First-principles data

When rhombohedral TiS₂ (titanium disulfide) (R-3m, No. 166) is calculated with HSE06, the theoretical energy band gap is 0.65 eV. In the lab, TiS2 (P-3m1) shows a band gap of 0.2 eV (approximate, degenerate semiconductor).

We ran r²SCAN+rVV10 on trigonal CsAlWSi₂N₅ (P3m1, No. 156) and found that its E_form is -1.09 eV per atom.

We ran r2SCAN on Pd5IrTe4 (C2) and found that its magnetic moment per atom is 0.00 Bohr magnetons per atom.

When monoclinic W₂Re₃O₂N₈H₅ (Cm, No. 8) is calculated with HSE06, the theoretical energy band gap is 1.12 eV.

When orthorhombic NdCuO₃ (Pnma, No. 62) is calculated with r2SCAN, the E_form is -2.19 eV per atom.

We ran r²SCAN, against HSE06's band edges on Ga-site Mg (Mg_Ga) in monoclinic Zn₃Ga₄Ge₃N₁₀ (P2₁, No. 4) and found that its dopant acceptor ionisation energy from the valence-band edge is 0.26 eV and its deepest defect level measured from the nearest band edge is 0.26 eV.

When the hexagonal SrBeGeO₄(0001) surface (P6₃, No. 173) is calculated with r2SCAN (remark: perhaps lowered by a distortion), the surface energy is 1.28 J m-2.

When Th3(BO3)4 (I-43d) is calculated with r2SCAN, the theoretical energy band gap is 3.35 eV.